Simulation summary

In the lab, Pb3O4 (minium, P42/mbc) shows a refractive index of 2.4 (at 589 nm). r2SCAN meta-GGA predicts that orthorhombic lead(II,IV) oxide (Pb3O4) [Pbam] has an energy at which optical absorption first reaches 10 per micrometre of 2.763 eV, a reflectivity at 589 nm of 22.77 %, a n at 589 nm of 2.820, an extinction coefficient at 589 nm of 0.118, a n at 193 nm of 1.911 and an extinction coefficient at 193 nm of 1.741.
HSE06 hybrid DFT predicts that orthorhombic LuTaN2O [Fmmm] has an energy at which optical absorption first reaches 10 per micrometre of 2.436 eV, a reflectivity at 589 nm of 27.50 %, a n at 589 nm of 3.204, an extinction coefficient at 589 nm of 0.060, a n at 193 nm of 2.186 and an extinction coefficient at 193 nm of 1.617.
SCAN+rVV10 gives monoclinic magnesium tetraphosphide (MgP4) [P21/c] an energy at which optical absorption first reaches 10 per micrometre of 2.557 eV, a reflectivity at 589 nm of 31.29 %, a n at 589 nm of 3.520, an extinction coefficient at 589 nm of 0.246, a n at 193 nm of 2.266 and an extinction coefficient at 193 nm of 2.709.
r2SCAN meta-GGA gives orthorhombic CaAg2GeS4 [I222] an energy at which optical absorption first reaches 10 per micrometre of 2.791 eV, a reflectivity at 589 nm of 23.54 %, a n at 589 nm of 2.884, an extinction coefficient at 589 nm of 0.052, a n at 193 nm of 2.241 and an extinction coefficient at 193 nm of 1.807.
rev-vdW-DF2 gives monoclinic ZrTeSe4 [P2/m] an energy at which optical absorption first reaches 10 per micrometre of 1.218 eV, a reflectivity at 589 nm of 50.04 %, a n at 589 nm of 3.950, an extinction coefficient at 589 nm of 2.670, a n at 193 nm of 1.278 and an extinction coefficient at 193 nm of 1.704.
HSE06 hybrid DFT predicts that tetragonal InAgGa2S4 [I4/m] has an energy at which optical absorption first reaches 10 per micrometre of 1.833 eV, a reflectivity at 589 nm of 26.00 % and a n at 193 nm of 2.108.
DFT (PBEsol) predicts that As_Ta in cubic perovskite KTO (with 25% arsenic) has an energy at which optical absorption first reaches 10 per micrometre of 3.373 eV, a reflectivity at 589 nm of 18.48 %, a n at 589 nm of 2.508, an extinction coefficient at 589 nm of 0.001 and a n at 193 nm of 1.167.
HSE06 hybrid DFT predicts that orthorhombic In5SbP2S3 [Pmm2] has an energy at which optical absorption first reaches 10 per micrometre of 2.859 eV, a reflectivity at 589 nm of 24.73 %, a n at 589 nm of 2.968, an extinction coefficient at 589 nm of 0.166, a n at 193 nm of 1.759 and an extinction coefficient at 193 nm of 2.029.